crystal & symmetry & method & remark & result \\
\hline
InAlTe3 & #9 & HSE06 & with a line 91% as strong at 351 cm⁻¹ & ν of the strongest IR band at the HSE06 level 255 1/cm \\
MgCN2 & #166 & HSE06 & - & ν of the strongest IR band at the HSE06 level 2155 1/cm; maximum IR mode intensity calculated with HSE06 2715 km/mol per formula unit; HSE06 total integrated infrared absorption intensity per unit volume 96.19 km/mol per Å³; relative contribution of the most intense peak to the total infrared intensity at the HSE06 level 65 %; maximum phonon frequency ω_max at Γ (HSE06, no NAC) 2155 1/cm \\
AlSiCN & #156 & HSE06 & - & ν of the strongest IR band at the HSE06 level 814 1/cm; maximum IR mode intensity calculated with HSE06 2185 km/mol per formula unit; HSE06 total integrated infrared absorption intensity per unit volume 122.56 km/mol per Å³; relative contribution of the most intense peak to the total infrared intensity at the HSE06 level 43 %; maximum phonon frequency ω_max at Γ (HSE06, no NAC) 814 1/cm \\